Calculated properties

[r2SCAN shifted to the HSE06 gap] SrMgBiH [P4/nmm, tetragonal]: refractive index at long wavelengths = 3.05, electronic permittivity = 9.30, refractive index at 589 nm = 3.72, birefringence at long wavelengths = 0.099, birefringence at 589 nm = 0.170, onset of direct absorption at 1 per μm = 1.93 eV
[r2SCAN+U] NaNi(CO3)2 [R-3]: energy of formation = -1.53 eV per atom
[r2SCAN+rVV10] In5SnSb3Te [P1]: bulk modulus = 43 GPa
[r2SCAN meta-GGA] Y5PtAg2 [Pbam, orthorhombic]: calculated band gap = 0.00 eV
[r2SCAN meta-GGA] Fe2Ni5Ir [Pbam, orthorhombic]: energy of formation = -0.13 eV per atom
[r2SCAN meta-GGA] CaScCu2Ge2 [P-3m1, trigonal]: energy of formation = -0.61 eV per atom
[r2SCAN+rVV10] LiSr2LaTe4 [P2/m, monoclinic]: electrons per atom (filled shells, La 5d) = 1.8, electrons per atom (filled shells, La 4f) = 0.2, band centre from the valence band top (filled shells, La 4f) = -1.02 eV, electrons per atom (filled shells, Te 5s) = 1.8, band centre from the valence band top (filled shells, Te 5s) = -9.87 eV, electrons per atom (filled shells, Te 5p) = 5.1
[r2SCAN meta-GGA] PbHClF2 [P21/m, monoclinic]: electron density of states mass = 0.60 m_e, effective density of conduction states at 300 K = 1.2e+19 per cm³, distance to the next conduction band = 0.83 eV, hole mass = 2.6 m_e, hole density of states mass = 13 m_e, effective density of valence states at 300 K = 1.1e+21 per cm³
[r2SCAN+rVV10] C14H16N6NiO4S2 [P-1]: calculated band gap = 2.77 eV
[r2SCAN+rVV10] BaPt2P [I41/amd, tetragonal]: calculated band gap with spin-orbit coupling = 0.00 eV
[r2SCAN+rVV10] La4AsTeSe2 [P2/m]: field gradient Vzz (As) = -0.71 ×10²¹ V/m², field gradient's asymmetry (As) = 0.87, quadrupole coupling size (As) = 5.35 MHz, highest NQR line (As) = 3.00 MHz, field gradient Vzz (Te) = 1.50 ×10²¹ V/m², field gradient's asymmetry (Te) = 0.73
[r2SCAN meta-GGA] La6AuSn2 [P-62m, hexagonal]: nearest neighbours (La–Au) = 3.13 Å, nearest neighbours (La–Sn) = 3.34 Å
[r2SCAN meta-GGA] CaIn5Ga [P4/mmm, tetragonal]: absorption of a small sphere in water (400 to 700 nm) = 10 μm²/μm³, absorption of a small sphere in water (700 to 1350 nm) = 2.4 μm²/μm³
[r2SCAN+rVV10] C19H11BrN2O3 [P-1]: electron density of states mass = 6.9 m_e, effective density of conduction states at 300 K = 4.6e+20 per cm³, distance to the next conduction band = 0.32 eV, hole mass = 16 m_e, hole density of states mass = 9.3 m_e, effective density of valence states at 300 K = 7.2e+20 per cm³
[r2SCAN+rVV10 shifted to the HSE06 gap] SrGeI4 [C2/m, monoclinic]: onset of direct absorption at 1 per μm = 3.25 eV, calculated onset above band gap = 0.29 eV, onset of direct absorption at 10 per μm = 3.64 eV, direct absorption at 589 nm = 0.00 per μm, efficiency of an ideal solar cell 0.5 μm thick by direct absorption = 2.3 %
[r2SCAN meta-GGA] SrPt2ZnGa [I-4m2, tetragonal]: field gradient Vzz (Sr) = 5.25 ×10²¹ V/m², field gradient's asymmetry (Sr) = 0.00, quadrupole coupling size (Sr) = 38.7 MHz, highest NQR line (Sr) = 6.46 MHz, field gradient Vzz (Zn) = 1.48 ×10²¹ V/m², field gradient's asymmetry (Zn) = 0.00